DFT results

| crystal | case | method | remark | result |
|---|---|---|---|---|
| α-cristobalite SiO2(101) with 4.9 single silanols per nm² | band of the Si-O stretch of OH bonded to Si (mixed with the bend of OH bonded to Si; motion of the slab's own bonds; the lower in wavenumber of 2 such; 3 modes per cell) at the reacting site before the step O-H* + Hf(MeCp)2Me(OMe) → O-Hf(MeCp)2Me* + MeOH, 1.6 nm² cell | PBEsol | not checked against measurements; rough, from few k-points | in-plane IR intensity per cell (x + y) 430 km/mol |
| H-terminated Si(110) (apart from the reaction site) | band of the bend of SiH bonded to three Si (the lower in wavenumber of 2 such; 2 modes per cell) at the reacting site after the step Ge2H6(g) → GeH3* + GeH3* (at two bonded surface atoms (bare Si and bare Ge)), simulation cell of 1.3 nm² | r²SCAN+rVV10 | not checked against measurements; the product may have lower forms | IIR per cell (E ⊥ surface) 1.1 km/mol |